DFT results

hexagonal SrRuGe3(11-20) slab (P63/mmc, no. 194), film 12.3 angstroms in thickness by HSE12 (remark: doubtful: it includes the strain energy of another functional's geometry) -> surface energy 1.3 J/m2